an m-HfO2 (011) slab in vacuum (P21/c, 8 cation layers) (surface loading of 3 H2O for every 37 Å² of each face) was studied in r²SCAN+rVV10 (remark: not checked against measurements), where its mean bond distance from surface O to its 3 nearest-neighbor cations equals 2.07 Å, its mean QTAIM charge of surface O with 3 nearest-neighbour cations equals -1.30 e, its average bond length of surface OH bonded to 1 metal atom equals 2.09 Å, its average Bader charge on surface OH species coordinated to 1 metal atom equals -0.70 e, its mean metal–ligand bond length of surface OH species attached to 2 metal centres equals 2.14 Å and its mean net Bader charge of OH bridging 2 cations at the surface equals -0.69 e.